We ran PBEsol on r2SCAN geometries on Rh_{C} in dimolybdenum carbide (No. 60) (remark: not checked against measurements) and found that its solution energy (against bulk Rh and diamond) is 5.08 eV.